{"formula": "CoSi2(11-20)", "sg": "P-3m1", "case": "7.0 Å thick film", "experiment": "CoSi2 (Fm-3m): work function 4.62 eV (polycrystal)", "xc": "LDA", "E_vac − E_F [eV]": 4.90}
{"formula": "Ta2BP", "sg": "R-3m", "case": "neutral O interstitial, 28-atom cell, from the pure elements", "xc": "MACE-MPA-0 (machine-learned potential)", "E_form [eV]": -0.38}
{"formula": "WSe2", "case": "atomically thin sheet", "xc": "HSE06@PBE", "electron affinity [eV]": 3.06}
{"formula": "Ag2TlInI4", "sg": "I422", "xc": "PET-OMAD-S (machine-learned potential)", "compression modulus [GPa]": 22}
{"formula": "ZrPt3Si4", "sg": "Pm", "case": "substitutional Ta impurity at the Zr site, biaxially strained by -3% in the ordered crystal's own (001) plane, 1 out of 4", "xc": "PBEsol", "energy of substitution [eV]": 0.16}
{"formula": "Ga3Al2AsSb4(010)", "sg": "Cm", "case": "8.6 Å thick film", "xc": "PET-OMAD-S (machine-learned potential)", "surface formation energy [J/m2]": 0.55}
{"formula": "Zn2Hg2S3Se", "sg": "Pmm2", "case": "neutral S-on-Se antisite, 32-atom supercell, elemental reference states", "xc": "LDA", "remark": "doubtful: it includes the strain energy of another functional's geometry", "E_form [eV]": -0.15}
{"formula": "Sc2O3", "sg": "R-3c", "experiment": "Sc2O3 (Ia-3): formation enthalpy -1908.7 kJ/mol (298 K)", "xc": "PBE+rVV10L", "formation energy from the elements [eV/atom]": -3.59}